Simulation summary

tetragonal B12PbSn (space group P4/mmm, No. 123) by PW91 (remark: doubtful) → electron band mass 0.27 m_0